A Ho-site vacancy (V_Ho) in Ho2Si4CN6 (P2_1/c, No. 14) (4e site (0.17, 0.07, 0.91)) was studied in r2SCAN with HSE06 band edges, where its unpaired electron count excluding 4f shells at charge -2 equals 1 and its unpaired electron count excluding 4f shells at charge -3 equals 0.00.

The (111) surface of half-Heusler MgAuSn (F-43m) (ending in Sn over Au and, on the other side, ending in Mg over Au) was studied in r2SCAN, where its mean specific surface energy equals 0.85 J/m² and its mean direction-averaged surface stress (tensile positive) equals -0.7 N/m.

A Ba interstitial (Ba_i) in barium tetragermanate-type BaSi4O9 (P321, No. 150) was studied in r2SCAN with HSE06 band edges (remark: further charges may be stable), where its emission linewidth at 300 K for hole capture by the +1 charge state equals 0.45 eV.

Within r2SCAN, a (100)-oriented surface of Ga4AgCu (P4/mmm, No. 123) (AgGa2 termination above CuGa2) is found to have a work function Φ of 4.5 eV.

CsN2H5S2O6 (P2_12_12_1, No. 19) was studied in r2SCAN+rVV10, where its E_exf (unrelaxed layer) equals 55.1 meV Å⁻², its interlayer d-spacing of the bulk equals 12.18 Å and its minimum interatomic separation between neighbouring layers equals 1.77 Å.

Within r2SCAN, a neutral Ca-site vacancy (V_Ca) in InCa3P3 (Pnma, No. 62) (Wyckoff 4c, x = 0.27, y = 0.25, z = 0.29, calcium-rich) is found to have a formation energy of the unrelaxed defect of 4.99 eV and a Δμ_tot of 0.0 μB.

An O-site vacancy (V_O) in hexagonal perovskite Ta4Ba5O15 (6i position, fractional coordinates 0.16, 0.84, 0.39) was studied in HSE06 (remark: further charges may be stable), where its (2+/+) defect level above the top of the valence band equals 3.71 eV, its (2+/+) defect level below the bottom of the conduction band equals 0.82 eV, its (+/0) defect level above the top of the valence band equals 4.26 eV and its (+/0) defect level below the bottom of the conduction band equals 0.27 eV.

Si on Ga's site in InGa7As8 (F-43m) (site 24g at 0.0 0.25 0.25, in the growth that favours it most) was studied in r2SCAN with HSE06 band edges (remark: further charges may be stable), where its defect formation energy ΔHD,q (q = +1, EF = EV) equals -0.28 eV and its defect formation energy ΔHD,q (q = 0, EF = EV) equals 0.77 eV.

A (110)-oriented surface of In2Cu2SeS3 (C2, No. 5) (Se termination above In, from the bulk band edges) was studied in HSE06, where its E_vac − E_CBM equals 4.5 eV.

A (110)-oriented surface of Er2Si2O7 (C2/m, No. 12) (2 O termination above Er, from the bulk band edges) was studied in HSE06 (remark: 4f levels left out), where its valence band maximum below the vacuum level equals 8.1 eV.

Within r2SCAN, a (010)-oriented surface of GaZr3C (Cmcm, No. 63) (half a layer of Ga termination above 2 Zr) is found to have a Ga surface-atom displacement along the outward normal, referenced to the slab center of -0.22 Å.

A neutral Mo vacancy in Ba2CaMoO6 (Fm-3m) (Mo-rich) was studied in r2SCAN, where its defect formation enthalpy ΔHf equals 15.3 eV.

A F-on-O substitution (F_O) in Nb3KO8 (Cmcm, No. 63) (site (0, 0.43, 0.56), multiplicity 8, Wyckoff letter f) was studied in r2SCAN with HSE06 band edges (remark: further charges may be stable), where its zero-phonon line energy E_ZPL for capture of a hole by the defect with charge 0 equals 3.68 eV, its relaxation energy for hole capture in charge state 0 equals 0.81 eV, its average phonon energy for hole capture in charge state 0 equals 90 meV, its lower limit of the Huang-Rhys parameter for hole capture at q = 0 equals 9.1, its classical nonradiative hole-trapping barrier (defect charge 0 before capture) equals 2.52 eV and its vertical emission energy for radiative hole capture by the 0 state equals 2.86 eV.

Nb on Hf's site in HfW2O8 (P213) was studied in r2SCAN with HSE06 band edges (remark: further charges may be stable), where its (+/0) defect level above the top of the valence band equals 3.70 eV, its (+/0) defect level below the bottom of the conduction band equals 1.74 eV, its (0/−) defect level above the top of the valence band equals 4.46 eV, its (0/−) defect level below the bottom of the conduction band equals 0.98 eV, its (−/2−) defect level above the top of the valence band equals 5.11 eV and its (−/2−) defect level below the bottom of the conduction band equals 0.33 eV.

An Ag-on-Ba antisite defect (Ag_Ba) in AgBaSb (P6_3/mmc, No. 194) was studied in r2SCAN+rVV10 with HSE06 band edges, where its (0/−) defect level above the top of the valence band equals 0.01 eV and its (0/−) defect level below the bottom of the conduction band equals 0.50 eV.

A (110)-oriented surface of PtFe4W (F-43m, No. 216) (half a layer of Fe termination above WFe2Pt) was studied in r2SCAN, where its local moment on the iron atoms nearest the surface equals 3.09 μB and its local moment on the tungsten atoms nearest the surface equals 0.87 μB.

Within r2SCAN with HSE06 band edges, a Mg-on-Li substitution (Mg_Li) in TlLi5O4 (P4_2/nmc, No. 137) (Wyckoff site 8f, x = 0.12, y = 0.88, z = 0.25, optimal growth conditions for forming this defect) (remark: further charges may be stable) is found to have a formation energy with the Fermi level at midgap of -0.02 eV.

Within r2SCAN+rVV10, Ba2Bi2O2Se3 (C2/m) is found to have a ΔE_hull of 0.0 meV/atom, a crystal binding energy relative to isolated atoms of 4.33 eV atom⁻¹, a ρ of 6.74 g/cm³ and an energy of formation including the spin-orbit interaction of -1.667 eV atom⁻¹.

A (10-11)-oriented surface of ZnBaGe (P6_3/mmc, No. 194) (half a layer of Ba termination above Zn) was studied in r2SCAN, where its surface energy σ equals 0.7 J/m².

Within PBE0, a pair made of an In-site vacancy and a Zn-on-In substitution (V_In–Zn_In) in bixbyite In2O3 (remark: the host may rearrange around Zn_In–v_In(0)) is found to have a (0/−) defect level above the top of the valence band of 2.05 eV.

Within HSE06, a pair made of a H interstitial defect and a F interstitial defect (H_i–F_i) in m-ZrO2 (remark: F_i–H_i can rearrange into a lower defect; the host may rearrange around F_i(0); F_i can rearrange into a lower defect) is found to have an E_bind (energy cost of separating the pair) for (F_i-H_i)[+] from F_i[0] + H_i[+] of 0.28 eV.

Within r2SCAN+rVV10, EuBr2F (P6_3/mmc, No. 194) is found to have a Eu magnetic moment of 6.11 μB and a Br magnetic moment of -0.12 μB.

Within r2SCAN, a pair made of a H interstitial defect and a C-on-O substitution (H_i–C_O) in m-HfO2 (remark: C_O–H_i(+7) may not be converged; the host may rearrange around C_O(+6); C_O(+6) may not be converged) is found to have an E_bind (energy cost of separating the pair) for (C_O-H_i)[7+] from C_O[6+] + H_i[+] of -1.89 eV.

Cu on Bi's site in BiCuO2 (P21/m) (in the growth that favours it most) was studied in r2SCAN+rVV10 with HSE06 band edges (remark: further charges may be stable), where its formation energy with the Fermi level at midgap equals 1.06 eV.